{"compound": "ordered MgSe0.25Te0.75", "space_group": "P-4m2", "method": "HSE06@PBE", "calculated band gap Eg [eV]": 2.99}
{"compound": "Ba2SnTiO6", "space_group": "Fm-3m", "method": "PBEsol", "calculated band gap Eg [eV]": 2.58}
{"compound": "Cd2ZnS3", "space_group": "Imm2", "system": "at 3 GPa", "method": "HSE06@PBE", "calculated band gap Eg [eV]": 2.30}
{"compound": "VSnSe2S2", "space_group": "P3m1", "system": "-4.5% uniaxial strain along [1-100], other dimensions held", "method": "PBE+D3(BJ)", "calculated band gap Eg [eV]": 0.00}
{"compound": "Mg3NH3", "space_group": "Pm-3m", "method": "GLLB-SC", "calculated band gap Eg [eV]": 6.08}
{"compound": "ordered Sn0.5Ge2.5Pb2", "space_group": "I-4", "method": "r2SCAN", "calculated band gap Eg [eV]": 0.00}
{"compound": "ordered Zr0.5Ti0.5S2", "space_group": "P-3m1", "system": "+3% biaxial strain in the (0001) plane, other dimensions held", "method": "GW (G₀W₀@PBE)", "calculated band gap Eg [eV]": 1.09}
{"compound": "IrCoNiAl3", "space_group": "P3m1", "method": "vdW-DF-cx", "calculated band gap Eg [eV]": 0.00}
{"compound": "NaTlZn2F6", "space_group": "Pmm2", "system": "at 5 GPa", "method": "HSE06@PBE", "calculated band gap Eg [eV]": 5.20}
{"compound": "Sn2Bi2Te5", "space_group": "R3m", "system": "on the lattice of Ge2Bi2Te5", "method": "PBE", "calculated band gap Eg [eV]": 0.00}
{"compound": "WMoS2Se2", "system": "sheet, -0.8% biaxial strain in its plane", "method": "PBE", "calculated band gap Eg [eV]": 1.71}
{"compound": "vanadyl molybdate (VMoO5)", "system": "atomically thin sheet, +2% uniaxial strain in its plane, at right angles to a shortest lattice vector, other dimensions held", "method": "PBEsol", "calculated band gap Eg [eV]": 0.00}